Computed values

Formula	System	Theory	Remark	Result
diffusion of the Al vacancy along the metastable form of the coincidence interface of Al-terminated θ-CuAl2(001) with Ta-terminated WC-type TaN(0001)	near-coincidence 3:15 cell, rotated through 15°, TaN layer under 0.1% and -3.7% in-plane strain	RPBE	the same calculation in r2SCAN missed its lab check; an idealized interface; may depend on the cell's width; the clean interface may be only metastable	migration barrier along [010] 0.82 eV; migration barrier along [-100] 0.82 eV; lowest-direction migration energy relative to bulk 0.30 eV; migration barrier in the easiest direction minus the bulk's, plus the segregation energy -0.67 eV
amorphous SiO<sub>2</sub> with 4.1 Si-CH<sub>3</sub> groups/nm²	C atom (in a molecule with no bond to the surface; bonded to 3 H and C) of intact adsorbed Si(nPr)(OMe)3, θ = 0.69 nm⁻²	r2SCAN ΔSCF on r2SCAN+rVV10 geometries	its lab check passed, but had no case like this; one small patch, and a learned potential made the glass	C 1s XPS binding energy referred to the vacuum level of the surface before adsorption and calibrated to a single measured peak 289.45 eV